Formula; Space group; System; Functional; Remark; Result
a free-standing (100) film of 8 cation layers cut from rock salt (Fm-3m) AlN; -; bare; PBEsol on r2SCAN+rVV10 geometries; not checked against measurements; "surface energy (mean of both faces) 1.51 J/m²; E − E_bulk(wurtzite, P63mc) 398.8 meV per cation; energy of the crystal that it was cut from relative to the bulk wurtzite (P63mc) phase 207.2 meV per cation; magnitude of the vacuum potential step across the slab 0.00 eV"
zinc-blende InAs; F-43m; Sb on In's site, in the growth that favours it most, with chemical potentials relative to the elements of -0.02 eV for Sb and -0.72 eV for In; r2SCAN+rVV10 with HSE06 band edges; not checked against measurements; "defect formation energy ΔHD,q (q = +2, EF = EV) 0.19 eV; formation energy (EF = Eg/2) 0.61 eV"
amorphous InGaZnO4 of low density (4.75 g/cm³); -; "In atom (bonded to 4 O; 3.98 Å from the defect) at interstitial H (charge +1; as a hydroxyl; nearest metals Zn at 2.4 Å, Ga at 2.5 Å, Zn at 2.7 Å, Zn at 3.3 Å and Zn at 3.3 Å)"; DFT-r2SCAN; "such values missed their lab check, which had only other elements; a learned potential made the glass; includes a lasting rearrangement of the glass"; "nuclear quadrupole interaction constant C_Q(¹¹⁵In) -92 MHz; EFG asymmetry parameter η 0.54"
near-interfacial V_O defect containing 2 added H atoms, a-HfO2 on a-In2O3; -; 0.6 Å into the a-In2O3 from interface 1; DFT-HSE06; "one site in one model; a lower structure may be missing; the passivant doesn't stay bonded at the defect; binding against interstitial H probably comes from the glass's unlike sites, not an attraction; includes a wider rearrangement of the stack; not checked against measurements"; binding energy, positive = bound, referenced to 2 separate H interstitial atoms 4.9 Å into the amorphous In2O3, at EF = E_mid(a-In2O3) 0.59 eV
Ta; Im-3m; compressed along the [100] axis, cell otherwise free to relax; DFT-r2SCAN; -; "[010] lateral strain at a longitudinal compressive strain of 0.8% 0.3 %; [010] lateral strain at a longitudinal compressive strain of 2% 0.8 %; [010] lateral strain at a longitudinal compressive strain of 4% 1.6 %; [010] lateral strain at a longitudinal compressive strain of 5% 2.1 %; [010] lateral strain at a longitudinal compressive strain of 5.5% 2.4 %; [010] lateral strain at a longitudinal compressive strain of 6% 2.7 %"
two-atom system of uncharged O and Ag in free space; -; lowest state found, impact parameter b = 0, vs. Ecm; scalar-relativistic MP2; not checked against measurements; "minimum approach distance at an energy of 1000 eV 0.4554 Å; minimum approach distance at an energy of 3000 eV 0.2952 Å"
gas-phase dissociative electron attachment e⁻ + LaMe2(OH) → LaMe2⁻ + OH; -; -; B2GP-PLYP-D3(BJ)//ωB97X-D3(BJ); not checked against measurements; 0 K thermochemical limit for the reaction 4.45 eV
bare C54-TiSi2(001); -; "surface Ti atom (bonded to 8 Si, and to C of the adsorbate; level with the adsorbate-free surface's top heavy atom) beside intact adsorbed W(CO)6, coverage 0.64 per nm²"; r2SCAN+rVV10; "the thin slab distorts; the surface is metastable, as it has a lower form; at best metastable, as a reacted form is lower"; "smallest bonded Ti–Si distance 2.56 Å; max. Ti-Si bond distance 2.89 Å; Ti–C bond length to the adsorbate 2.44 Å"
gaseous OsS2; -; name: osmium disulfide; ωB97M-V//ωB97X-D3(BJ); -; anion relaxation energy (E_relaxed − E_neutral geometry) -0.33 eV
interstitial K atom in sp²-bonded a-BN; -; EF = E_CBM − Eg/2; r2SCAN+rVV10 on r2SCAN geometries; "not checked against measurements; the glass is a bond-switching model; the guest binds to a flaw of the glass in some cells"; minimum-energy charge state q 1 e
Al(CH3CH(CH2)CH3)3I adsorbed on Al-terminated γ-TiAl(110); -; -; r2SCAN+rVV10//rev-vdW-DF2; "the same calculation in rev-vdW-DF2 missed its lab check; the slab's lower magnetic state isn't used"; formation energy ΔEf with respect to solid aluminum and gaseous CH4, HI and H2 6.07 eV
H-covered 4H-SiC(0001) with bilayer steps, apart from the reacting sites; -; "reaction C2H2(g) → C2H2* (addition to dangling bonds; one C atom bonds to each site) at an atom of a step's edge and the lower terrace's nearest (bare C and bare Si), surface cell area 2.62 nm²"; rev-vdW-DF2//r2SCAN+rVV10; not checked against measurements; product energy referenced to the separated reactants -4.84 eV
intermediate in the aqueous cleavage of the Ga-O bond of Ga(OH)2(H2O)-OSn(OH)3 (a cluster model of an oxide of In, Ga, Zn or Sn, such as IGZO or ITO) by F⁻; -; "3 further explicit waters, etchant at 1 mol/L, a path on which the metal first binds the new group; at this point: with the bond whole and a new group other than water on the metal"; B3LYP-D4/C-PCM; -; "interatomic distance r(Ga-O) for the bond to the departing group 1.939 Å; d(Ga–F) of the new bond 1.921 Å; bond angle between the newly attached and departing groups 90 °"
W-rich antiphase boundary on (0 0 1) with displacement vector 1/3[0 0 -1] in C11b WSi2; -; -; DFT-PBEsol; not checked against measurements; APB formation energy per unit area, elemental Si as the reservoir 2.056 J/m²
amorphous Al2O3 surface bearing 7.2 OH groups per nm²; -; "reaction C2H5S* + H2 → EtSH + H* at a full inhibitor layer of ethanethiol (bound by EtSH + OH* → C2H5S* + H2O; 4.5 per nm²), 1.11 nm² periodic slab, gas held at 10 Pa"; transition-state theory on rev-vdW-DF2//r2SCAN+rVV10; "r2SCAN+rVV10 missed its lab check on layers' densities and losses; an approximate top, which may be no true saddle; one patch of a glass that a learned potential made; the slab has a lower form"; "log10 of the net turnover frequency in s⁻¹ at 150 °C, neglecting competing reactions -15.2; log10 of the net turnover frequency in s⁻¹ at 250 °C, neglecting competing reactions -11.8; log10 of the net turnover frequency in s⁻¹ at 350 °C, neglecting competing reactions -9.6; log10 of the net turnover frequency in s⁻¹ at 450 °C, neglecting competing reactions -8.0"
polar orthorhombic (Pca21) Hf0.5Zr0.5O2 with Mg on 3.12% of the cation sites and compensating vacancies on 1.56% of the O sites; -; (001) film, -3% biaxial strain, Zr16Hf15MgO63 SQS cell, single domain, axis 1 = long axis, axis 3 ∥ P (fluorite reference); DFT-r2SCAN; not checked against measurements; "elastic constant C11 455 GPa; elastic constant C22 399 GPa; elastic constant C33 434 GPa; elastic constant C23 164 GPa; elastic constant C13 143 GPa; elastic constant C12 214 GPa"
[SeO(OH)2] (solvent: water); -; S = 0 state in trigonal-pyramidal geometry; ωB97M-V/SMD//B3LYP-D4 with no outer waters; -; "Se–oxo Wiberg bond index 1.25; smallest Se–O(hydroxide) Wiberg bond index (WBI) 0.76; maximum Se–OH Wiberg bond index 0.78"
the reaction CH2N* → CH2* + N* on Si-terminated IrSi(011) (axes b < a < c); -; -; r2SCAN+rVV10//rev-vdW-DF2; the same calculation in rev-vdW-DF2 missed its lab check; activation barrier relative to the adsorbed reactant 1.91 eV
product complex of the gas-phase protolysis RhCp(CO)2 + HCl → RhCl(CO)2 + CpH; -; total electron spin 0; PBE0-D3(BJ)//ωB97X-D3(BJ); not checked against measurements; relative enthalpy ΔH at 298 K (isolated reactants taken as zero) -18.1 kJ/mol
MoO(NH2)* → Mo(NH2)* + O* on the Mo/N-terminated β-Mo2N(001) surface; -; -; rev-vdW-DF2; this method puts whole depositions too far uphill; ΔE_rxn (species adsorbed separately) 1.51 eV
amorphous indium gallium zinc oxide with an atomic ratio of In:Ga:Zn = 1:1:4; -; "In atom (with a share of the trapped electrons; neighbours O at 2.16, 2.24 and 2.33 Å; nearest metal Zn at 2.65 Å; 4.11 Å from the defect) at an O vacancy holding one H (charge -1; as H on metal; the missing O was bonded to 1 Ga and 3 Zn; nearest metals Ga at 1.7 Å, Zn at 2.0 Å, Zn at 2.5 Å, Zn at 2.6 Å and Zn at 3.3 Å)"; LAK ΔSCF on r2SCAN geometries; "not checked against measurements; a learned potential made the glass; it may ionize in a larger cell; metals trap two of the electrons, and in HSE06 such forms are almost never as stable as charge +1; includes a lasting rearrangement of the glass; without the cell's charged background, about 0.2 eV higher per unit of positive charge"; In 3d XPS binding energy shift vs. the mean over In atoms in the defect-free film -0.31 eV
AuAl; P21/m; jump of one matrix aluminum atom into an adjacent vacant aluminum site, Al(2e, NN Au at 2.59 Å) → equivalent site, 2.94 Å hop, fractional displacement (-0.11, -0.5, 0.36), cell angle β = 92°; DFT-PBEsol; not checked against measurements; saddle-point energy relative to the initial state 0.70 eV
ZnO; P63mc; wurtzite structure, in shear on (10-10) along [-12-10], other stresses relaxed; DFT-r2SCAN; -; initial shear modulus 41 GPa
gaseous AlCl2(OEt)⁻; -; doublet, anion of: dichloro(ethoxo)aluminium; ωB97X-D3(BJ); -; "r(Al-Cl) (center to ligand) 2.216 Å; aluminum–oxygen distance 1.744 Å; Cl–Al–Cl angle 106 °; smallest chlorine–aluminum–oxygen angle 107 °; largest Cl–Al–O bond angle 110 °"